Simulation summary

PtMg5 (P-62m, No. 189) by DFT (r2SCAN) → bandgap calculated with spin–orbit coupling (SOC) 0.00 eV
La4SbTeS2 (Imma) by hybrid DFT (HSE06) → bandgap calculated with spin–orbit coupling (SOC) 0.00 eV
Al8NiHf2 (P4/mmm, No. 123) by DFT (r2SCAN) → bandgap calculated with spin–orbit coupling (SOC) 0.00 eV
PdSbSe3 (P21/m, No. 11) by r2SCAN+rVV10 → bandgap calculated with spin–orbit coupling (SOC) 0.00 eV
La2Rh3AgSn4 (P-4m2) by DFT (r2SCAN) → bandgap calculated with spin–orbit coupling (SOC) 0.00 eV
ZnPtCa2 (P4/mmm, No. 123) by DFT (r2SCAN) → bandgap calculated with spin–orbit coupling (SOC) 0.00 eV
Fe2SbSe3 (Pm, No. 6) by DFT (r2SCAN) → bandgap calculated with spin–orbit coupling (SOC) 0.00 eV
Ag3NiHf2 (P4mm, No. 99) by DFT (r2SCAN) → bandgap calculated with spin–orbit coupling (SOC) 0.00 eV
SrAgSnTe3 (P21/m) by r2SCAN+rVV10 → bandgap calculated with spin–orbit coupling (SOC) 0.00 eV
BiSc2TeO8 (Cmmm) by DFT (r2SCAN) → bandgap calculated with spin–orbit coupling (SOC) 0.00 eV
TaNi7Pt4 (P-1) by DFT (r2SCAN) → bandgap calculated with spin–orbit coupling (SOC) 0.00 eV
Ag5PtCa6 (Cmmm, No. 65) by DFT (r2SCAN) → bandgap calculated with spin–orbit coupling (SOC) 0.00 eV
PtIrCr2 (Pmm2, No. 25) by DFT (r2SCAN) → bandgap calculated with spin–orbit coupling (SOC) 0.00 eV
HgAgGd2 (Fm-3m, No. 225) by DFT (r2SCAN) → bandgap calculated with spin–orbit coupling (SOC) 0.00 eV
Bi2SnSr (P4/mmm, No. 123) by r2SCAN+rVV10 → bandgap calculated with spin–orbit coupling (SOC) 0.00 eV
In6PtLa (P4/mmm, No. 123) by DFT (r2SCAN) → bandgap calculated with spin–orbit coupling (SOC) 0.00 eV
Au2BaSiTe4 (I-42m, No. 121) by hybrid DFT (HSE06) → bandgap calculated with spin–orbit coupling (SOC) 0.00 eV
ZnAu5Sb (P4/mmm, No. 123) by hybrid DFT (HSE06) → bandgap calculated with spin–orbit coupling (SOC) 0.00 eV
Zn2Rh5U (I4/mmm, No. 139) by DFT (r2SCAN) → bandgap calculated with spin–orbit coupling (SOC) 0.00 eV
PbHgSr (P63mc, No. 186) by hybrid DFT (HSE06) → bandgap calculated with spin–orbit coupling (SOC) 0.00 eV
HfTiAs (I4/mmm) by DFT (r2SCAN) → bandgap calculated with spin–orbit coupling (SOC) 0.00 eV
CuHf4S8 (F-43m) by DFT (r2SCAN) → bandgap calculated with spin–orbit coupling (SOC) 0.00 eV
Pt2RhCr (P4/mmm, No. 123) by DFT (r2SCAN) → bandgap calculated with spin–orbit coupling (SOC) 0.00 eV
PtY2As2 (P63mc, No. 186) by hybrid DFT (HSE06) → bandgap calculated with spin–orbit coupling (SOC) 0.00 eV
Au4Pd3Mn2 (C2/m, No. 12) by DFT (r2SCAN) → bandgap calculated with spin–orbit coupling (SOC) 0.00 eV
Ga2ZnAu (P21/m, No. 11) by DFT (r2SCAN) → bandgap calculated with spin–orbit coupling (SOC) 0.00 eV
Pt12Rh3Ru (P4/mmm, No. 123) by DFT (r2SCAN) → bandgap calculated with spin–orbit coupling (SOC) 0.00 eV
GaIn2Au4Ba2 (I4/mmm, No. 139) by DFT (r2SCAN) → bandgap calculated with spin–orbit coupling (SOC) 0.00 eV
Ag8Te2S (C2/m, No. 12) by hybrid DFT (HSE06) → bandgap calculated with spin–orbit coupling (SOC) 0.00 eV
RhPt2Sb (Cmmm, No. 65) by hybrid DFT (HSE06) → bandgap calculated with spin–orbit coupling (SOC) 0.00 eV
Ba3Ta4O12 (Im-3m) by hybrid DFT (HSE06) → bandgap calculated with spin–orbit coupling (SOC) 0.00 eV
Au6SrGe2 (C2/m, No. 12) by DFT (r2SCAN) → bandgap calculated with spin–orbit coupling (SOC) 0.00 eV